TiTaNb2N4 (space group P3m1), ε_biax = +1.5% in the (0001) plane by r²SCAN → cell parameter a 3.002 Å, cell length c 10.87 Å, density 9.217 g/cm^3, ⟨dNN⟩ 2.192 Å, minimum distance from N to its nearest neighbors 2.168 Å, first-shell N bond distance (max.) 2.230 Å
NaSr2SiI (space group P4mm), -1% strain applied along the [001] axis by HSE → theoretical band gap 0.29 eV
Sn3Si7 (space group R3m), -2.4% biaxial strain in the (0001) plane by GGA-PBEsol → average volume per atom 23.2 Å³ per atom
Ru11Mo (space group Pmm2), +1% strain applied along the [100] axis by GGA-PBE → mean density of states in a window of roughly ±0.4 eV centred on EF 0.868 states/eV per atom, strain energy per atom 1.801 meV/atom, tension-positive uniaxial stress 4.362 GPa
cubic perovskite PbSnO3 by GGA-PBE (remark: doubtful) → hole conductivity effective mass (directional harmonic mean) 1.466 m0
rhombohedral SbI3 (space group R-3) by LDA+SOC → theoretical band gap 1.45 eV; vs experiment: band gap 2.3 eV
LiC (space group Immm) by MACE-MPA-0 (machine-learned potential) → lowest optical phonon frequency at Γ (imaginary shown as negative) 259.9 cm⁻¹
SiGe (space group P3m1), -1% strain applied along the [0001] axis by GFN1-xTB (tight binding) → theoretical band gap 0.31 eV; vs experiment: Si0.5Ge0.5 (alloy, amorphous): optical gap 1.43 eV (film, hydrogenated a-Si,Ge:H, about 50 at.% Ge, magnetron sputtered, Tauc plot)